Computed values

We ran mBEEF on the (10-11) surface plane of Ir₄Rh (space group R-3m) (9.3 Å film) and found that its DOS near EF (about ±0.2 eV) is 1.220 states/eV per atom.

When Ti incorporated on the Cr sublattice in Cr₂MgTe₄ (space group I4₁/amd) (1 in 8) is calculated with PET-OMat-S (machine-learned potential), the substitution energy is -0.9 eV.

We ran DFT-HSE06 on a neutral Ti monovacancy (next to 12 Ti) in Ti₄Zn (space group I4/mmm) (25-atom cell) and found that its DOS near EF (about ±0.4 eV) is 0.738 states/eV per atom.

We ran DFT-HSE06 on P incorporated on the As sublattice (site 1 of 2) in As₃Cd₂SbSn₂ (space group C2) (1 in 12) and found that its calculated E_gap (HOMO-LUMO) is 0.182 eV.

When the (100) surface plane of Ba₂HfSe₄ (space group I4/mmm) (5.1 Å film) is calculated with DFT-HSE06, the electron affinity χ is 2.8 eV.

When Al substituting for Zn (site 1 of 3) in MgLa2Zn4Si3 (space group C222) (1 in 12) is calculated with AM05, the DOS near EF (about ±0.4 eV) is 0.356 states/eV per atom.

When GeSc₄Te₄ (space group C2/m) is calculated with PET-MAD-S 1.6 (machine-learned potential), the bulk modulus K is 45 GPa.

When Co incorporated on the Al sublattice (6-fold site) in Al₃Pt₂ (space group P-3m1) (1 in 18) is calculated with DFT-HSE06, the DOS near EF (about ±0.4 eV) is 0.183 states/eV per atom, the spin polarization around the Fermi energy is -2.89 %, the total spin moment ms of the cell is 2.491 μB and the maximum spin magnetic moment on a single atom is 2.269 μB.

When the (110) surface plane of AlTaTiW (space group P4mm) (4.6 Å film) is calculated with DFT-PBEsol, the surface energy per unit area is 2.4 J m-2.

We ran DFT-r2SCAN on a neutral Sc-on-Au antisite defect in AgAuPdSc (space group I-4m2) (32-atom cell) and found that its DOS near EF (about ±0.4 eV) is 0.440 states/eV per atom.

We ran DFT-PBEsol on the (11-20) surface plane of Ga₂PdSc₄Zn (space group R-3m) (4.7 Å film) and found that its DOS near EF (about ±0.2 eV) is 0.965 states/eV per atom.

We ran DFT-r2SCAN on Al substituting for Sn in Cd2HfSnO6 (space group R3) (1 in 4) and found that its lattice constant a is 5.494 angstrom, its c-axis lattice parameter is 14.13 angstrom, its mean dopant–neighbour distance over the 6 closest atoms is 1.954 angstrom and its volume change per atom is -2.021 %.

We ran DFT-PBEsol on the (110) surface plane of MoNi₂Zn (space group P4/mmm) (9.3 Å film) and found that its E_vac − EF is 4.6 eV.

When the (110) surface of Co3GaAl2 (space group P4/mmm) (8.0 Å film) is calculated with DFT (LDA) (remark: doubtful: it includes the strain energy of another functional's geometry), the surface energy per unit area is 2.3 J m-2.

We ran HISS on a neutral F monovacancy in F₄O₂Rb₂Te (space group I4/m) (36-atom cell) and found that its calculated widest band gap in the vicinity of the Fermi level is 3.144 eV, its calculated E_gap (HOMO-LUMO) is 3.144 eV, its total spin moment ms of the cell is 1 μB and its maximum spin magnetic moment on a single atom is 0.310 μB.

We ran DFT-HSE06 on the (100) surface plane of BiCa₂OSbSr₂ (space group I4mm) (4.8 Å film) and found that its calculated minimum direct band gap is 0.956 eV.

When the (010) surface plane of Ba₃F₃N (space group P2₁/m) (4.0 Å film) is calculated with DFT-r2SCAN, the mean nearest-neighbour distance is 2.481 angstrom, the film thickness t from the outermost nuclear positions is 2.285 angstrom and the shortest interatomic distance d_min is 2.344 angstrom.

We ran DFT-r2SCAN on U4Ir4TlIn (space group P4/m) and found that its net magnetization is 0.8 μ_B/atom.

We ran N12-SX on the (001) surface plane of IrPTe (space group P2₁/c) (6.0 Å film) and found that its E_vac − EF is 4.6 eV.

We ran DFT-r2SCAN on Ba₂O₁₀Ru₃ (space group C2/m) and found that its DOS near EF (about ±0.4 eV) is 0.572 states/eV per atom.

We ran MACE-MPA-0 (machine-learned potential) on a neutral Pt monovacancy (site 1 of 5) in HfMgPt₁₄ (space group P4/mmm) (32-atom cell, from the pure elements) and found that its ΔEf is 0.7 eV.

We ran DFT-PBEsol on Ag₄Al₃Co (space group Pmm2) and found that its lattice constant a is 2.958 angstrom, its length of lattice vector b is 7.089 angstrom and its c-axis lattice parameter is 5.785 angstrom.

We ran DFT-r2SCAN on Cd incorporated on the Pd sublattice (next to 8 Pd and 4 Ta) in BiPd₆Ta (space group P4/mmm) (1 in 24) and found that its lattice constant a is 4.040 angstrom, its c-axis lattice parameter is 8.101 angstrom, its mean dopant–neighbour distance over the 12 closest atoms is 2.805 angstrom and its volume change per atom is 1.256 %.

We ran DFT-HSE06 on HfS₄Ti (space group P2₁) and found that its lattice constant a is 5.943 angstrom, its length of lattice vector b is 6.165 angstrom, its c-axis lattice parameter is 6.210 angstrom, its ρ is 5.240 g/cm3, its mean nearest-neighbour distance is 2.434 angstrom and its lattice angle β of the conventional cell is 98.97 deg.

When a (010) film of RuIrCo3 (about 7 Å thick (on the ordered crystal's own axes)) is calculated with DFT-HSE06, the DOS near EF (about ±0.2 eV) is 0.378 states/eV per atom, the spin polarization around the Fermi energy is -28.33 % and the maximum spin magnetic moment on a single atom is 2.231 μB.

We ran DFT-r2SCAN on TiSnSi2O8 (space group Pmmm) and found that its ρ is 5.028 g/cm3, its mean nearest-neighbour distance is 1.852 angstrom, its lattice constant a is 2.865 angstrom, its length of lattice vector b is 6.324 angstrom, its c-axis lattice parameter is 6.394 angstrom and its Ti–neighbour distance averaged over the 6 closest atoms is 1.930 angstrom.

We ran r²SCAN+rVV10 on the (001) surface plane of O₂Ti₅ (space group C2/c) (13.4 Å film) and found that its E_vac − EF is 3.1 eV.

When CrO₈RbS₂ (space group P-3) is calculated with revM11, the calculated widest band gap in the vicinity of the Fermi level is 10.95 eV, the calculated E_gap (HOMO-LUMO) is 10.95 eV and the maximum spin magnetic moment on a single atom is 2.908 μB.

We ran DFT-PBEsol on CrIrCo2 (space group Cmcm) and found that its average volume per atom is 11 A^3/atom.

We ran DFT-r2SCAN on the (11-20) surface of Sr2CuGa (space group R3m) (4.3 Å film) and found that its E_vac − EF is 2.7 eV.

We ran DFT-HSE06 on Mo substituting for Zn (site 2 of 4) in 8H-ZnS (space group P63mc) (1 in 24) and found that its calculated widest band gap in the vicinity of the Fermi level is 1.623 eV and its calculated E_gap (HOMO-LUMO) is 1.376 eV. In the lab, undoped ZnS (8H, P63mc) shows a band gap of 3.83 eV.

When Pt incorporated on the Cu sublattice in stannite Cu₂HgSe₄Sn (space group I-42m) (1 in 8) is calculated with vdW-DF2 (remark: doubtful: it includes the strain energy of another functional's geometry), the substitution energy is 1.3 eV.